crystal, theory, remark, distance to the nearest Nb atom (at the easiest hop's saddle) [Å], height above the clean surface's outermost atom (at the easiest hop's saddle) [Å], Bader charge (at the easiest hop's saddle) [e], magnitude of its Hirshfeld spin moment (at the easiest hop's saddle) [μB]
a single W adatom on Nb(100), r2SCAN+rVV10, the program warned about an electronic state, 2.35, 1.03, -0.84, 0.14